Calculations on the (001) surface of SrBiBS4 (C2/m) (14.6 Å film) with r2SCAN yield a surface energy per unit area of 0.12 J m-2. With r2SCAN, we obtain for Ca2YZn3 (110) (P4/mmm, tetragonal) (7.6 Å film) a surface energy per unit area of 0.90 J m-2. With LDA, we obtain for HfPd4Zn5 (110) (P4/mmm, tetragonal) (8.7 Å film) (remark: doubtful: it includes the strain energy of another functional's geometry) a surface energy per unit area of 1.88 J m-2. With HISS, we obtain for CrNi5 (10-10) (P-62m, hexagonal) (3.7 Å film) (remark: doubtful: it includes the strain energy of another functional's geometry) a surface energy per unit area of 1.19 J m-2. With HSE06, we obtain for the (010) surface of Ba2GeNAs (P21/m) (6.3 Å film) a surface energy per unit area of 0.42 J m-2. Calculations on a (110)-oriented surface of stetindite (cerium(IV) silicate) (9.9 Å film) with PBEsol yield a surface energy per unit area of 0.96 J m-2. Calculations on Ta2VRu5 (100) (Pbam, orthorhombic) (5.3 Å film) with r²SCAN+SOC (remark: doubtful: it includes the strain energy of another functional's geometry) yield a surface energy per unit area of 3.12 J m-2. With SevenNet-0 (machine-learned potential), we obtain for BiGaO3 (001) (P21/c, monoclinic) (7.5 Å film) a surface energy per unit area of 0.34 J m-2. With MACE-MPA-0 (machine-learned potential), we obtain for PtPd4 (110) (I4/m, tetragonal) (4.3 Å film) a surface energy per unit area of 1.62 J m-2. With rigid-ion Morse (force field), we obtain for GdCuO2 (11-20) (R-3m, rhombohedral) (7.2 Å film) a surface energy per unit area of 0.84 J m-2. Calculations on Cu2SnTe3 (010) (Imm2, orthorhombic) (19.3 Å film) with HSE06 (remark: doubtful: it includes the strain energy of another functional's geometry) yield a surface energy per unit area of 0.23 J m-2. Calculations on CaAs2 (001) (Pnma, orthorhombic) (20.7 Å film) with PBEsol yield a surface energy per unit area of 0.74 J m-2. Calculations on TaRh2 (001) (Cmcm, orthorhombic) (3.9 Å film) with PET-MAD-S 1.6 (machine-learned potential) yield a surface energy per unit area of 2.63 J m-2. Calculations on a (001)-oriented surface of lutetium orthovanadate (LuVO4) (P2/c, monoclinic) (10.1 Å film) with r2SCAN (remark: doubtful: it includes the strain energy of another functional's geometry) yield a surface energy per unit area of 0.56 J m-2. Calculations on V7W2Mo2 (100) (C2/m, monoclinic) (16.2 Å film) with PBEsol yield a surface energy per unit area of 3.37 J m-2. With PBEsol, we obtain for CuBiO3 (001) (P21/c, monoclinic) (12.6 Å film) a surface energy per unit area of 0.36 J m-2. With HISS, we obtain for the (010) surface of Ga3Al2N2P3 (Cm) (3.6 Å film) (remark: doubtful: it includes the strain energy of another functional's geometry) a surface energy per unit area of 0.69 J m-2. With LDA, we obtain for the (10-10) surface of CaZnGe (P-62m) (6.0 Å film) (remark: doubtful: it includes the strain energy of another functional's geometry) a surface energy per unit area of 1.28 J m-2. Calculations on V3Si2 (100) (P4/mbm, tetragonal) (9.5 Å film) with MS1 (remark: doubtful: it includes the strain energy of another functional's geometry) yield a surface energy per unit area of 2.72 J m-2. With LDA, we obtain for NiAlP (110) (F-43m, cubic) (15.4 Å film) (remark: doubtful: it includes the strain energy of another functional's geometry) a surface energy per unit area of 1.36 J m-2. Calculations on the (001) surface of Co2PtNi8 (C2/m) (16.1 Å film) with BEEF-vdW (remark: doubtful: it includes the strain energy of another functional's geometry) yield a surface energy per unit area of 2.43 J m-2. With PET-OMAD-S (machine-learned potential), we obtain for Ag2CdGeSe3Te (010) (Cm, monoclinic) (8.4 Å film) a surface energy per unit area of 0.34 J m-2. With PBEsol, we obtain for the (101) surface of ZrV2Ga4 (I4/mmm) (4.0 Å film) a surface energy per unit area of 1.65 J m-2. With LDA, we obtain for InGaBP3 (010) (Cm, monoclinic) (9.1 Å film) (remark: doubtful: it includes the strain energy of another functional's geometry) a surface energy per unit area of 0.79 J m-2. With HSE06, we obtain for the (100) surface of Hf2IrSi2 (Immm) (3.8 Å film) (remark: doubtful: it includes the strain energy of another functional's geometry) a surface energy per unit area of 2.64 J m-2. With r²SCAN+SOC, we obtain for HfIr8 (110) (I4/mmm, tetragonal) (11.6 Å film) (remark: doubtful: it includes the strain energy of another functional's geometry) a surface energy per unit area of 2.95 J m-2. With HSE06, we obtain for ordered AlP0.6Sb0.4 (100) (Imm2, orthorhombic) (8.1 Å film) a surface energy per unit area of 0.74 J m-2. With PBEsol, we obtain for the (100) surface of Hf2Ni2AlSb (I-42d) (10.5 Å film) a surface energy per unit area of 2.12 J m-2. Calculations on CsY2TlSe4 (11-20) (P-6m2, hexagonal) (10.3 Å film) with SevenNet-l3i5 (machine-learned potential) yield a surface energy per unit area of 0.46 J m-2. With r2SCAN, we obtain for TaRh (101) (P4/mmm, tetragonal) (13.7 Å film) a surface energy per unit area of 2.39 J m-2. Calculations on Pd3Ni7 (100) (C2/m, monoclinic) (12.7 Å film) with PET-OMat-S (machine-learned potential) yield a surface energy per unit area of 1.95 J m-2. Calculations on Ca2PdAu (010) (P21/m, monoclinic) (8.9 Å film) with MS0 (remark: doubtful: it includes the strain energy of another functional's geometry) yield a surface energy per unit area of 0.87 J m-2.